Calculated properties

* Ni in Fm-3m, free-standing (111) slab, 0.4 nm thick,, 2 atomic layers: RPBE on rescaled PBEsol geometries (remark: this method missed its lab check on elements' work functions) work function 4.84 eV
* HfN in Fm-3m, free-standing 0.45 nm thick (100) film, 2 atomic layers: r²SCAN (remark: this method missed its lab check on elements' work functions) work function 2.80 eV
* an adlayer of CHC on Ir(100), 1.19 nm² cell: rev-vdW-DF2 (remark: the surface itself rearranges; a forced packing, past saturation) work function (10.1 per nm²) 4.26 eV, mean Bader charge per adsorbate (10.1 per nm²) -0.37 e
* an adlayer of PF3 on Al-terminated Ni2Al3(10-11), 1.21 nm² cell: rev-vdW-DF2 work function (4.1 per nm²) 5.54 eV, mean Bader charge per adsorbate (4.1 per nm²) -1.79 e
* adlayer of dmap on Al-terminated NiAl(100), 1.49 nm² cell, dmap: 1-dimethylamino-2-propoxide: rev-vdW-DF2 work function (0.7 per nm²) 3.23 eV, mean Bader charge per adsorbate (0.7 per nm²) -1.09 e, work function (1.3 per nm²) 2.50 eV, mean Bader charge per adsorbate (1.3 per nm²) -1.14 e, work function (2.0 per nm²) 2.20 eV, mean Bader charge per adsorbate (2.0 per nm²) -1.09 e
* TiSi2 in Fddd, unsupported Ø 0.43 nm nanowire with [001] axial orientation, made, with a the shortest axis and c the longest, 9 atoms per repeat, as Ti3Si6: PBEsol on rescaled r²SCAN geometries (remark: this method missed its lab check on elements' work functions; partly reconstructed from the ideal cut) work function 4.25 eV
* initially clean TiN(100) after adsorption of 8.4 S atoms per nm², 0.71 nm² cell: rev-vdW-DF2//r²SCAN+rVV10 (remark: a rebuilt layer, which a real surface needn't reach; the slab may be too thin) work function 5.64 eV, change in work function from the unmodified surface 2.45 eV
* AuAl2 in Fm-3m, free-standing 0.47 nm diameter [110] nanowire, 4 atoms per repeat, as Al3Au: r²SCAN (remark: this method missed its lab check on elements' work functions; partly reconstructed from the ideal cut) work function 4.33 eV